DFT results

Formula, Case, Method, Remark, "Energy of the saddle point relative to the starting site, without zero-point energy [eV]"
P diffusion into the Co/Si-terminated CoSi₂(110) surface, "1.2 P atoms/nm², from its most stable site up to 2.15 Å deep to that 2.15 to 4.3 Å deep", r²SCAN+rVV10 on rescaled rev-vdW-DF2 geometries, "not checked against measurements; the saddle leads to a state with a displaced host atom; not the effective barrier, as the route passes a lower minimum that would trap the atom", 0.13
outward diffusion of F at the N-terminated ε-TaN(101̄1) surface, "the most weakly bound atom of an adsorbed layer of 4.8 F atoms/nm² (4 per cell), with the others left on the surface, from its most stable site up to 2.15 Å deep to that on the surface", RPBE on rescaled rev-vdW-DF2 geometries, "not checked against measurements; metastable, as a structure with a displaced host atom lies lower; the saddle leads to a state with a displaced host atom; not the effective barrier, as the route passes a lower minimum that would trap the atom", 0.21
Cl migration (inward) at NbSi₂(101̄2) (Si termination), "1.0 Cl atoms/nm², from its most stable site up to 2.15 Å deep to that 2.15 to 4.3 Å deep", RPBE on rescaled rev-vdW-DF2 geometries, "not checked against measurements; a host atom moved far off its site; metastable, as a structure with a displaced host atom lies over 1 eV lower; the saddle leads to a state with a displaced host atom; not the effective barrier, as the route passes a lower minimum that would trap the atom", 1.29
F ingress at the Si-terminated (112) face of MoSi₂ (tetragonal), "the most weakly bound atom of an adsorbed layer of 4.8 F atoms/nm² (4 per cell), with the others left on the surface, from its most stable site up to 2.15 Å deep to that 2.15 to 4.3 Å deep", rev-vdW-DF2, "not checked against measurements; a host atom moved far off its site; not the effective barrier, as the route passes a lower minimum that would trap the atom", 3.02
inward diffusion of O at the Al-terminated θ-CuAl2(001) surface, "the most weakly bound atom of an adsorbed layer of 5.5 O atoms/nm² (4 per cell), with the others left on the surface, from its most stable site up to 2.15 Å deep to that 2.15 to 5 Å deep", r²SCAN+rVV10 on rescaled rev-vdW-DF2 geometries, "not checked against measurements; not the effective barrier, as the route passes a lower minimum that would trap the atom", 1.56
carbon ingress at the stepped (101̄5) face of ruthenium, "1.0 C atoms/nm², from its most stable site up to 2.15 Å deep to that 2.15 to 4.3 Å deep", BEEF-vdW on rescaled rev-vdW-DF2 geometries, "not checked against measurements; not the effective barrier, as the route passes a lower minimum that would trap the atom", 2.27
outward diffusion of O at the Si-terminated TaSi2(10-12) surface, "the most weakly bound atom of an adsorbed layer of 4.9 O atoms/nm² (5 per cell), with the others left on the surface, from its most stable site 2.15 to 4.3 Å deep to that up to 2.15 Å deep", RPBE on rescaled rev-vdW-DF2 geometries, "not checked against measurements; not the effective barrier, as the route passes a lower minimum that would trap the atom", 0.26
O diffusion into the Al/Ir-terminated IrAl(110) surface, "the most weakly bound atom of an adsorbed layer of 9.8 O atoms/nm² (5 per cell), with the others left on the surface, from its most stable site up to 2.15 Å deep to that 2.15 to 4.3 Å deep", BEEF-vdW on rescaled rev-vdW-DF2 geometries, "not checked against measurements; the saddle leads to a state with a displaced host atom; not the effective barrier, as the route passes a lower minimum that would trap the atom", 2.48
P out-diffusion at the Al-terminated γ-TiAl(110) surface, "indices of the four-atom cell, 1.5 P atoms/nm², from its most stable site up to 2.15 Å deep to that on the surface", r²SCAN+rVV10 on rescaled rev-vdW-DF2 geometries, "not checked against measurements; the slab may have a lower magnetic state; the saddle leads to a state with a displaced host atom; not the effective barrier, as the route passes a lower minimum that would trap the atom", 0.48
inward diffusion of F at the Al/Co-terminated CoAl(110) surface, "the most weakly bound atom of an adsorbed layer of 4.4 F atoms/nm² (3 per cell), with the others left on the surface, from its most stable site up to 2.15 Å deep to that 2.15 to 4.3 Å deep", BEEF-vdW on rescaled rev-vdW-DF2 geometries, "not checked against measurements; a lower route may have been missed; the saddle leads to a state with a displaced host atom; not the effective barrier, as the route passes a lower minimum that would trap the atom", 0.11
C diffusion into the Al/Rh-terminated RhAl(110) surface, "1.3 C atoms/nm², from its most stable site up to 2.15 Å deep to that 2.15 to 4.3 Å deep", rev-vdW-DF2, "not checked against measurements; not the effective barrier, as the route passes a lower minimum that would trap the atom", 1.78
outward diffusion of O at the W(110) surface, "the most weakly bound atom of an adsorbed layer of 5.3 O atoms/nm² (3 per cell), with the others left on the surface, from its most stable site up to 2.15 Å deep to that on the surface", r²SCAN+rVV10 on rescaled rev-vdW-DF2 geometries, "not checked against measurements; metastable, as a structure with another adatom moved lies lower; the saddle leads to a state with another adatom moved; not the effective barrier, as the route passes a lower minimum that would trap the atom", 0.03